Calculated properties

HfAgCuIn, (110) film, about 14 Å thick, with Pd for the outermost Ag
functional: HSE06 hybrid DFT
D(E) averaged from about 0.2 eV below to about 0.2 eV above EF: 0.300 states/eV per atom

ZrPd4Al3 (R-3m, rhombohedral), (10-10) surface, d_slab = 3.8 Å
functional: r2SCAN meta-GGA
D(E) averaged from about 0.2 eV below to about 0.2 eV above EF: 0.621 states/eV per atom

Ti3SiC, (001) thin film, approximately 12 Å thick, indexed in the ordered unit cell, with Ta on the outermost Ti sites
functional: optB88-vdW
D(E) averaged from about 0.2 eV below to about 0.2 eV above EF: 0.642 states/eV per atom

TaW2MoP4 (P-6m2, hexagonal), (11-20) surface, d_slab = 8.1 Å
functional: HSE06 hybrid DFT
D(E) averaged from about 0.2 eV below to about 0.2 eV above EF: 0.427 states/eV per atom

NbMo2SSe5 (Cm, monoclinic)
functional: rVV10
D(E) averaged from about 0.2 eV below to about 0.2 eV above EF: 0.404 states/eV per atom

In (P4132), (001) surface, 4.0 Å film
functional: DFT (PBEsol)
D(E) averaged from about 0.2 eV below to about 0.2 eV above EF: 0.530 states/eV per atom

Y3AlSe2 (Immm, orthorhombic), (001) surface, d_slab = 12.7 Å
functional: HSE06 hybrid DFT
D(E) averaged from about 0.2 eV below to about 0.2 eV above EF: 0.141 states/eV per atom

Hf4CoAg (P4/mmm, tetragonal)
functional: r2SCAN meta-GGA
D(E) averaged from about 0.2 eV below to about 0.2 eV above EF: 0.585 states/eV per atom
spin polarization P close to the Fermi level: -2.74 %
maximum local spin moment: 1.403 μB

Sc3AsSe2 (C2/m, monoclinic), (010) surface, d_slab = 5.7 Å
functional: DFT (PBEsol)
D(E) averaged from about 0.2 eV below to about 0.2 eV above EF: 0.403 states/eV per atom

Ni2InGa2 (P-3m1, trigonal)
functional: r2SCAN meta-GGA
D(E) averaged from about 0.2 eV below to about 0.2 eV above EF: 0.300 states/eV per atom

TiTaMoCo (F-43m, cubic), (110) surface, d_slab = 6.5 Å
functional: DFT (PBEsol)
remark: doubtful
D(E) averaged from about 0.2 eV below to about 0.2 eV above EF: 1.093 states/eV per atom

Au4Ag3In2 (C2/m), (100) surface, 8.8 Å film
functional: DFT (PBEsol)
remark: doubtful
D(E) averaged from about 0.2 eV below to about 0.2 eV above EF: 0.311 states/eV per atom

TiSiSb (P4/nmm, tetragonal)
functional: WC
D(E) averaged from about 0.2 eV below to about 0.2 eV above EF: 0.461 states/eV per atom

TaNb2Mn3 (P4/mmm, tetragonal), (110) surface, d_slab = 4.3 Å
functional: DFT (PBEsol)
D(E) averaged from about 0.2 eV below to about 0.2 eV above EF: 1.322 states/eV per atom
spin polarization P close to the Fermi level: -35.25 %
maximum local spin moment: 1.655 μB

Fe2CoPdNi2, (100) thin film, approximately 11 Å thick, indexed in the ordered unit cell, with Ir on the outermost Ni sites
functional: HSE06 hybrid DFT
D(E) averaged from about 0.2 eV below to about 0.2 eV above EF: 0.317 states/eV per atom
spin polarization P close to the Fermi level: -16.22 %
maximum local spin moment: 3.368 μB

Ru5PdGa6 (Immm, orthorhombic), (001) surface, d_slab = 6.4 Å
functional: HSE06 hybrid DFT
remark: doubtful
D(E) averaged from about 0.2 eV below to about 0.2 eV above EF: 0.493 states/eV per atom

BaCuSi (P-6m2, hexagonal)
functional: AM05
D(E) averaged from about 0.2 eV below to about 0.2 eV above EF: 0.740 states/eV per atom
mean carrier speed at the Fermi energy: 3.947 10⁵ m/s

Au2AgZn (R-3m, rhombohedral), (10-10) surface, d_slab = 8.4 Å
functional: HISS
remark: doubtful: the cells may differ in a second way, such as a distortion that only some of them made, so their differences needn't come from the stated change
D(E) averaged from about 0.2 eV below to about 0.2 eV above EF: 0.261 states/eV per atom

Y2Ni6B (Fm-3m), (111) surface, 4.5 Å film
functional: r²SCAN+rVV10
D(E) averaged from about 0.2 eV below to about 0.2 eV above EF: 0.512 states/eV per atom

La2Ir2Pt2P3 (I-4m2, tetragonal), (100) surface, d_slab = 6.1 Å
functional: DFT (PBEsol)
D(E) averaged from about 0.2 eV below to about 0.2 eV above EF: 0.673 states/eV per atom

Zr2Co2Sn (P4/mbm)
functional: DFT-LDA
D(E) averaged from about 0.2 eV below to about 0.2 eV above EF: 0.806 states/eV per atom

Ti5Ni7 (P-3m1, trigonal), (10-10) surface, d_slab = 12.4 Å
functional: r²SCAN+rVV10
D(E) averaged from about 0.2 eV below to about 0.2 eV above EF: 1.181 states/eV per atom

Mg3RuPd2Sn3 (P-62m, hexagonal)
functional: r²SCAN+SOC
remark: doubtful
D(E) averaged from about 0.2 eV below to about 0.2 eV above EF: 0.448 states/eV per atom

MgPd6Zn5 (Cmmm, orthorhombic), (010) surface, d_slab = 18.4 Å
functional: r2SCAN meta-GGA
D(E) averaged from about 0.2 eV below to about 0.2 eV above EF: 0.309 states/eV per atom

ZrIrP (P-62m, hexagonal), (10-10) surface, d_slab = 11.0 Å
functional: r²SCAN+SOC
D(E) averaged from about 0.2 eV below to about 0.2 eV above EF: 0.385 states/eV per atom

Au4Ag5 (I4/mmm), (100) surface, 8.6 Å film
functional: DFT-LDA
D(E) averaged from about 0.2 eV below to about 0.2 eV above EF: 0.301 states/eV per atom

PtNi2Cu3 (P-6m2, hexagonal), (11-20) surface, d_slab = 5.2 Å
functional: r2SCAN meta-GGA
D(E) averaged from about 0.2 eV below to about 0.2 eV above EF: 0.663 states/eV per atom
spin polarization P close to the Fermi level: -49.24 %
maximum local spin moment: 0.763 μB

Rh5Pd (P4/mmm), (101) surface, 10.4 Å film
functional: r2SCAN meta-GGA
D(E) averaged from about 0.2 eV below to about 0.2 eV above EF: 1.501 states/eV per atom

CaLa (P4/nmm)
functional: WC
D(E) averaged from about 0.2 eV below to about 0.2 eV above EF: 1.283 states/eV per atom

Y4ScSb5 (I4/m, tetragonal)
functional: BEEF-vdW
D(E) averaged from about 0.2 eV below to about 0.2 eV above EF: 0.151 states/eV per atom

IrPdSi2 (P21/m, monoclinic), (010) surface, d_slab = 10.5 Å
functional: r2SCAN meta-GGA
D(E) averaged from about 0.2 eV below to about 0.2 eV above EF: 0.341 states/eV per atom

FeB-type TiSi (Pnma)
functional: HSE06 hybrid DFT
D(E) averaged from about 0.2 eV below to about 0.2 eV above EF: 0.195 states/eV per atom